- Ta2Sn (I4/mmm, #139), (110) surface plane, 10.0 Å film: DFT-HSE06 density of states within about 0.2 eV of the Fermi level 0.706 states/eV per atom
- hR6-calcium disilicide: mBEEF density of states within about 0.2 eV of the Fermi level 0.137 states/eV per atom
- NaBa2RuO6 (Fm-3m, #225): DFT-PBEsol density of states within about 0.2 eV of the Fermi level 0.538 states/eV per atom, spin polarisation near the Fermi level 25.42 %, shear modulus (Hill average) 48.04 GPa, Young's modulus (Hill average) 123.0 GPa, elastic constant C11 174.4 GPa, elastic constant C12 52.54 GPa
- Ir2InO6 (P-31m, #162), (11-20) surface plane, 10.2 Å film: DFT-r2SCAN (remark: doubtful: the cells may differ in a second way, such as a distortion that only some of them made, so their differences needn't come from the stated change) density of states within about 0.2 eV of the Fermi level 0.314 states/eV per atom, spin polarisation near the Fermi level 32.08 %, largest spin moment on one atom 0.476 μB
- La2RhSn4 (Amm2): optB88-vdW density of states within about 0.2 eV of the Fermi level 0.528 states/eV per atom
- ZrTi3Nb3, slab model of the (001) surface, about 15 Å thick (on the ordered crystal's own axes), with Hf for the outermost Zr: OFR2 density of states within about 0.2 eV of the Fermi level 1.513 states/eV per atom
- TiSn2Se6 (C2/m, #12), isolated sheet, 1 layer: DFT (LDA) density of states within about 0.2 eV of the Fermi level 0.237 states/eV per atom
- Pt4Sn (Imma, #74), (001) surface plane, 22.0 Å film: rMS-RPBEl density of states within about 0.2 eV of the Fermi level 0.774 states/eV per atom
- Sc3Rh2PdGa3 (P-62m, #189): DFT-r2SCAN (remark: doubtful) density of states within about 0.2 eV of the Fermi level 0.601 states/eV per atom
- AuAl8 (I4/mmm, #139), (110) surface plane, 12.0 Å film: DFT-PBEsol (remark: doubtful) density of states within about 0.2 eV of the Fermi level 0.381 states/eV per atom
- NbAu2 (P6/mmm, #191), (11-20) surface plane, 6.9 Å film: rev-vdW-DF2 density of states within about 0.2 eV of the Fermi level 1.026 states/eV per atom
- TaNbW2 (Fm-3m), (110) surface, 4.5 Å film: DFT-PBEsol density of states within about 0.2 eV of the Fermi level 1.315 states/eV per atom
- MgY3Ir2 (P4/mmm, #123), (110) surface plane, 9.8 Å film: r2SCAN+rVV10 density of states within about 0.2 eV of the Fermi level 0.675 states/eV per atom
- Fe6CoPt2Ni (P4mm, #99): DFT-HSE06 density of states within about 0.2 eV of the Fermi level 0.360 states/eV per atom, spin polarisation near the Fermi level -43.05 %, largest spin moment on one atom 3.514 μB
- Sc3As2Se (Immm, #71), (010) surface plane, 10.8 Å film: DFT-HSE06 density of states within about 0.2 eV of the Fermi level 0.227 states/eV per atom
- VNiGa (P6_3/mmc, #194), (11-20) surface plane, 4.1 Å film: HSEsol+SOC density of states within about 0.2 eV of the Fermi level 0.728 states/eV per atom
- MnRu5Al4 (P4/mmm, #123), (110) surface plane, 4.2 Å film: DFT (LDA) density of states within about 0.2 eV of the Fermi level 1.368 states/eV per atom, spin polarisation near the Fermi level -0.35 %, largest spin moment on one atom 2.621 μB
- Ag4Al3 (Cm, #8), (010) surface plane, 4.4 Å film: vdW-DF-cx density of states within about 0.2 eV of the Fermi level 0.469 states/eV per atom
- BaSr2In3 (P4/mmm), (110) surface, 8.6 Å film: HSE12s density of states within about 0.2 eV of the Fermi level 0.815 states/eV per atom
- wilkmanite (Ni3Se4) (C2/m), (001) surface, 5.3 Å film: DFT-r2SCAN density of states within about 0.2 eV of the Fermi level 0.754 states/eV per atom
- Ni3Sb2As2 (P2_1/c, #14), (010) surface plane, 12.7 Å film: DFT-HSE06 density of states within about 0.2 eV of the Fermi level 0.401 states/eV per atom
- CoNiGe (Pmc21), (100) surface, 9.4 Å film: DFT-PBEsol density of states within about 0.2 eV of the Fermi level 0.913 states/eV per atom, spin polarisation near the Fermi level -28.64 %, largest spin moment on one atom 1.285 μB
- CaCo2As2 (P4/nmm), (100) surface, 8.1 Å film: DFT-PBEsol density of states within about 0.2 eV of the Fermi level 0.844 states/eV per atom, largest spin moment on one atom 0.000 μB
- Ti2RuAl3 (P63/mmc), (10-10) surface, 13.2 Å film: vdW-DF3-opt2 density of states within about 0.2 eV of the Fermi level 1.091 states/eV per atom
- Na2Cu2CrTe4 (C2/m, #12), (010) surface plane, 7.9 Å film: r2SCAN+rVV10 density of states within about 0.2 eV of the Fermi level 0.202 states/eV per atom, spin polarisation near the Fermi level 93.30 %, largest spin moment on one atom 3.574 μB
- V2Mo (I4/mmm, #139), (110) surface plane, 12.8 Å film: WC density of states within about 0.2 eV of the Fermi level 1.191 states/eV per atom
- Ca4AuZn (P4/mmm, #123), (101) surface plane, 10.5 Å film: DFT-PBEsol density of states within about 0.2 eV of the Fermi level 0.976 states/eV per atom
- Sc3Ru2Co, (110) film, about 9 Å thick ({110} on the underlying cubic axes), with Rh for the outermost Co: DFT-PBEsol density of states within about 0.2 eV of the Fermi level 0.924 states/eV per atom
- CaAuBi2 (I4/mmm, #139), (100) surface plane, 11.7 Å film: N12 density of states within about 0.2 eV of the Fermi level 0.488 states/eV per atom
- SnGe3 (Pmm2): r2SCAN+D3(BJ)-ATM density of states within about 0.2 eV of the Fermi level 0.032 states/eV per atom
- Ca5RhPd4 (P4/mmm, #123): rev-vdW-DF2 density of states within about 0.2 eV of the Fermi level 0.388 states/eV per atom
- ZrCuSn (P63mc), (11-20) surface, 8.8 Å film: DFT-r2SCAN density of states within about 0.2 eV of the Fermi level 0.632 states/eV per atom